We ran DFT (r2SCAN) on SnF3 (space group R-3) and found that its volume is 17.0 Å³/atom.